Compound, Case, Theory, Remark, Result
"AlN(10-10), with one F on each top Al and one H on each top N, after adsorbing 4.3 HF per nm²", 0.93 nm² cell, r²SCAN+rVV10, "a rebuilt layer, which a real surface needn't reach; from a provisional projection", "mean ICOHP of the intact N–Al back bonds before modification, for surface N bonded to 1 H of the added atoms -5.67 eV; final-state average ICOHP of the unbroken back bonds to Al of surface N atoms having 1 added H neighbors -5.59 eV"
"F adsorbed on clean Al(100), coverage 18.9 nm⁻²", 1.27 nm² cell, r²SCAN+rVV10, "a rebuilt layer, which a real surface needn't reach; from a provisional projection", "ICOHP_avg before modification (unbroken backbonds to Al neighbors, lifted surface Al coordinated to 6 added F) -2.58 eV; modified-surface mean ICOHP for the intact backbonds to Al at a lifted surface Al atom that binds 6 of the introduced F atoms -0.38 eV"
"hydroxylated α-Al₂O₃(0001) with 15.3 bridging OH/nm², after adsorption of 0.7 HCl/nm²", 1.37 nm² cell, r²SCAN+rVV10, from a provisional projection, "mean ICOHP of the intact O–Al back bonds before modification, for surface O bonded to 1 H of the added atoms -5.18 eV; final-state average ICOHP of the unbroken back bonds to Al of surface O atoms having 1 added H neighbors -3.79 eV"
"initially bare NiAl(110), after adsorbing 4.3 O per nm²", 0.92 nm² cell, r²SCAN+rVV10, from a provisional projection, "mean ICOHP of the intact Ni–Al back bonds before modification, for surface Ni bonded to 1 O of the added atoms -1.56 eV; final-state average ICOHP of the unbroken back bonds to Al of surface Ni atoms having 1 added O neighbors -1.30 eV"